Formula  Symmetry  System  Functional  Remark  Result
BN  P63/mmc  Ca migration by the interstitial mechanism, hexagonal, charge +2  hybrid DFT (HSE06)  -  ΔEm for migration in the (0 0 1) plane 0.45 eV
polar orthorhombic hafnium dioxide  -  interstitial iron (Fe_i) diffusion, q=+3, unpaired electrons: 1  DFT (r2SCAN)  If the spin changes on the way, to 5 unpaired electrons, the barrier in r2SCAN could be as low as 2.20 eV; If the spin changes on the way, to 5 unpaired electrons, the barrier in HSE06 could be as low as 2.04 eV; If the spin changes on the way, to 3 unpaired electrons, the barrier in r2SCAN in the smaller cell could be as low as 2.30 eV; this method missed its lab check  E_mig for diffusion along [0 0 1] 3.11 eV